{"formula": "Hf5NbN6", "sg": "P-6m2", "xc": "MS-PBEl", "DOS within ~0.4 eV of E_F [states/eV per atom]": 0.256}
{"formula": "SnMoTe4", "sg": "P-6m2", "xc": "r2SCAN", "remark": "doubtful", "DOS within ~0.4 eV of E_F [states/eV per atom]": 0.375}
{"formula": "cubic perovskite strontium ferrate(IV)", "xc": "PBEsol", "DOS within ~0.4 eV of E_F [states/eV per atom]": 0.239, "spin polarization P close to the Fermi level [%]": -33.96, "highest spin moment of any atom [Bohr magnetons]": 2.674, "experiment": "ordered moment 2.7 μB (perovskite, for Fe, 77 K, helical spin structure)"}
{"formula": "Ca3Mg7Zn2", "sg": "C2/m", "xc": "HSE06", "DOS within ~0.4 eV of E_F [states/eV per atom]": 0.491}
{"formula": "Hf3Zr3In", "sg": "P63/m", "case": "neutral Hf vacancy, periodic cell with 28 atoms", "xc": "PBEsol", "DOS within ~0.4 eV of E_F [states/eV per atom]": 1.041}
{"formula": "Nb4GaC3", "sg": "P63/mmc", "case": "Hf at the Nb position (3-fold site), x_Hf = 12.5%", "xc": "MN15-L", "DOS within ~0.4 eV of E_F [states/eV per atom]": 0.251}
{"formula": "Cu2SiTe3", "sg": "Cm", "xc": "r2SCAN+SOC", "DOS within ~0.4 eV of E_F [states/eV per atom]": 0.152}
{"formula": "NbMoS3Se", "sg": "P1", "xc": "r2SCAN", "DOS within ~0.4 eV of E_F [states/eV per atom]": 0.527}